{"formula": "RbCl2", "sg": "C2/m", "xc": "GGA-PBEsol", "average Rb-site bond length (9 nearest neighbors) [Å]": 3.561}